Formula & Space group & Theory & Result \\
\hline
Li3Sr2US6 (lithium strontium uranium sulfide) & C2/m & r2SCAN & mean Bader basin volume (Li) 4.1 Å³; mean Bader basin volume (Sr) 18.7 Å³; mean Bader basin volume (U) 18.1 Å³; mean Bader basin volume (S) 34.6 Å³ \\
RbMgGaF$_{6}$ & Imma, no. 74 & r2SCAN & mean Bader basin volume (Rb) 29.7 Å³; mean Bader basin volume (Mg) 4.4 Å³; mean Bader basin volume (Ga) 6.3 Å³; mean Bader basin volume (F) 15.0 Å³ \\
TlCuZrTe$_{3}$ & P2$_{1}$/m, no. 11 & r2SCAN+rVV10 & mean Bader basin volume (Tl) 31.0 Å³; mean Bader basin volume (Cu) 15.3 Å³; mean Bader basin volume (Zr) 14.9 Å³; mean Bader basin volume (Te) 37.5 Å³ \\
Cu$_{4}$Au$_{3}$Al$_{2}$ & P$\bar{1}$, no. 2 & r2SCAN & mean Bader basin volume (Cu) 12.5 Å³; mean Bader basin volume (Au) 21.0 Å³; mean Bader basin volume (Al) 7.0 Å³ \\
Ti3Ir3Al2 & R3m & r2SCAN & mean Bader basin volume (Ti) 10.0 Å³; mean Bader basin volume (Ir) 24.8 Å³; mean Bader basin volume (Al) 6.2 Å³ \\
RbKSeS & P3m1, no. 156 & r2SCAN+rVV10 & mean Bader basin volume (Rb) 30.6 Å³; mean Bader basin volume (K) 22.2 Å³; mean Bader basin volume (Se) 41.6 Å³; mean Bader basin volume (S) 36.4 Å³ \\
Fe$_{9}$Rh$_{7}$ & Pm$\bar{3}$m, no. 221 & r2SCAN & mean Bader basin volume (Fe) 10.7 Å³; mean Bader basin volume (Rh) 16.5 Å³ \\
InTiF4 & C2/c & r2SCAN+U & mean Bader basin volume (In) 26.2 Å³; mean Bader basin volume (Ti) 8.1 Å³; mean Bader basin volume (F) 14.3 Å³ \\